Crystal & Space group & System & experiment & Method & Result \\
\hline
PaUO4Cl2 & P21/m & - & - & r2SCAN+rVV10 & density 6.49 g/cm³; energy above competing phases -2 meV/atom; cohesive energy 6.62 eV/atom \\
cubic ZrZnF6 & - & - & - & r²SCAN & density 3.44 g/cm³; energy above competing phases 19 meV/atom; cohesive energy 5.04 eV/atom \\
tetragonal Ag2BaGe2 & I4/mmm, No. 139 & - & - & r²SCAN & density 7.20 g/cm³; energy above competing phases 17 meV/atom; cohesive energy 3.47 eV/atom; states at Fermi level 0.35 per eV per atom \\
cubic InNaCs2H6 & Fm-3m, No. 225 & - & - & r²SCAN & density 3.92 g/cm³; energy above competing phases 3 meV/atom; cohesive energy 2.10 eV/atom \\
rhombohedral Au3Rb3As2 & R-3m, No. 166 & - & - & r²SCAN & density 6.81 g/cm³; energy above competing phases -71 meV/atom; cohesive energy 2.86 eV/atom \\
rhombohedral SnP2Se6 & R3, No. 146 & - & - & rev-vdW-DF2 & density 4.68 g/cm³; energy above competing phases 6 meV/atom \\
Ag3Mn2O5 & P-1 & - & - & r2SCAN+U & density 7.31 g/cm³ \\
hexagonal Ni2CoMgB2 & P6222, No. 180 & non-spin-polarized & - & r²SCAN & density 6.31 g/cm³; cohesive energy 5.00 eV/atom; states at Fermi level 0.175 per eV per atom \\
tetragonal AuKCs2F6 & P4/mmm, No. 123 & - & - & r2SCAN+rVV10 & density 5.12 g/cm³; energy above competing phases 15 meV/atom; cohesive energy 3.52 eV/atom \\
tetragonal MgTl2F4 & I4/mmm, No. 139 & - & - & r²SCAN & density 7.40 g/cm³; energy above competing phases -6 meV/atom; cohesive energy 4.08 eV/atom \\
KVMoF6 & P4mm & - & - & r2SCAN+U+rVV10 & density 3.54 g/cm³ \\
RaSr2I6 & P-31m & - & - & r2SCAN+rVV10 & density 4.41 g/cm³; energy above competing phases 64 meV/atom; cohesive energy 3.51 eV/atom \\
cubic Ni2P & Fm-3m, No. 225 & - & Ni2P (hexagonal, P-62m): density 7.33 g/cm³ & GGA-PBE & density 6.80 g/cm³; energy above competing phases -22 meV/atom; cohesive energy 4.84 eV/atom; states at Fermi level 0.83 per eV per atom \\
triclinic NiMgLiTeO6 & P1, No. 1 & - & - & r2SCAN+U & density 5.09 g/cm³; energy above competing phases 13 meV/atom \\
triclinic Co3Ca2O8 & P-1, No. 2 & - & - & r2SCAN+U+rVV10 & density 4.48 g/cm³ \\
trigonal SnRbF3 & P31c, No. 159 & - & - & GGA-PBEsol & density 3.53 g/cm³ \\
orthorhombic Ni3Mg2Si5 & Ibam, No. 72 & non-spin-polarized & - & r²SCAN & density 4.37 g/cm³; cohesive energy 4.39 eV/atom; states at Fermi level 0.33 per eV per atom \\
tetragonal Fe5Ti3Si2 & P4/mbm, No. 127 & - & - & r²SCAN & density 6.17 g/cm³; energy above competing phases 245 meV/atom; cohesive energy 4.93 eV/atom; states at Fermi level 0.74 per eV per atom \\
hexagonal CoCeP & P63/mmc, No. 194 & non-spin-polarized & - & r²SCAN & density 7.43 g/cm³; cohesive energy 5.10 eV/atom; states at Fermi level 0.46 per eV per atom \\
monoclinic TcCrLiO4 & P21, No. 4 & - & - & r2SCAN+U & density 5.15 g/cm³ \\
monoclinic Au3TlSe2 & C2/m, No. 12 & - & - & GGA-PBEsol & density 9.97 g/cm³ \\
iridarsenite (IrAs2) & P21/c & - & density 10.92 g/cm³ (iridarsenite) & r2SCAN+rVV10 & density 10.83 g/cm³; energy above competing phases -123 meV/atom; cohesive energy 5.13 eV/atom \\
rhombohedral Pd2Co3Fe3 & R-3m, No. 166 & - & - & r²SCAN & density 9.17 g/cm³; energy above competing phases 229 meV/atom; cohesive energy 4.50 eV/atom; states at Fermi level 0.60 per eV per atom \\
orthorhombic RbGeI3 & Pnma, No. 62 & - & - & r2SCAN+rVV10 & density 4.71 g/cm³; energy above competing phases -16 meV/atom; cohesive energy 2.74 eV/atom \\